Calculated properties

tetragonal LaMg4Si3 (P4/mmm), neutral H interstitial, 32-atom supercell, referenced to the pure elements by DFT-PBEsol -> defect formation enthalpy ΔH_f -0.07 eV
4H-Au (P63/mmc), (0001) face, film 4.8 angstroms in thickness by DFT-PBE -> γ_surf 0.97 J/m2; vs experiment: Au (fcc, Fm-3m): mean surface energy 1.4 J/m² (solid surface tension)